1. AlClI on Al/Rh-terminated RhAl(110): rev-vdW-DF2 (remark: a pose with a barely broken bond is lower; some starts fell apart, so it may be short-lived) shortest bond from adsorbate Al to surface Rh 2.34 Å, shortest bond from adsorbate I to surface Rh 2.81 Å, Al-Cl bond length within the adsorbate 2.11 Å, Al-I bond length within the adsorbate 2.68 Å